Simulation summary

compound, space group, case, functional, "bond distance r_Ga–As (bond with the largest elongation, shear strain 17.5%) [angstrom]", "bond distance r_Ga–As (bond with the largest elongation, shear strain 21%) [angstrom]", "bond distance r_Ga–As (bond with the largest elongation, shear strain 24.5%) [angstrom]", "bond distance r_Ga–As (bond with the largest elongation, shear strain 28%) [angstrom]", "bond distance r_Ga–As (bond with the largest elongation, shear strain 31.5%) [angstrom]", "bond distance r_Ga–As (bond with the largest elongation, shear strain 35%) [angstrom]"
GaAs, F-43m, "under a constant hydrostatic pressure of 4 GPa, in shear on (111) along [11-2], other stresses relaxed, stress and strain counted from the hydrostatic state", r²SCAN, 2.448, 2.455, 2.462, 2.467, 2.473, 2.480